| Formula | Symmetry | Theory | Result |
|---|---|---|---|
| ordered W0.5Mo0.5O3 | Imma | DFT (r2SCAN) | formation enthalpy -2.19 eV/atom |
| antifluorite rubidium monoxide | - | GW (G0W0 from PBE) | calculated band gap 2.64 eV |